First-principles data

- B2 IrAl: PBEsol bulk modulus 248 GPa
- Cd2Zn2SSe3 in P3m1: TASK hole effective mass (harmonic mean over directions) 0.460 m0